Calculated properties

| formula | symmetry | functional | remark | enthalpy of mixing ΔH$_{mix}$ from the F$\bar{4}$3m end members NbMnNiAl and NbMnNiGa [meV/atom] |
|---|---|---|---|---|
| tetragonal ordered NbMnNiAl$_{0.5}$Ga$_{0.5}$ | P$\bar{4}$m2 | HSE12 | doubtful: it includes the strain energy of another functional's geometry | -0.805 |